Calculated properties

| formula | symmetry | functional | result |
|---|---|---|---|
| Li<sub>3</sub>Ce<sub>3</sub>InS<sub>8</sub> | R-3m, no. 166 | r²SCAN | nearest neighbours (In–S) 2.66 Å; nearest neighbours (Li–S) 2.75 Å; nearest neighbours (Ce–S) 2.79 Å |
| Hg3O2Cl2 | P21/c | r²SCAN | nearest neighbours (Hg–O) 2.07 Å; nearest neighbours (Hg–Cl) 2.72 Å |